{"compound": "Pt₂ErSi", "space_group": "No. 62", "method": "DFT-r2SCAN", "volume [Å³/atom]": 17.1}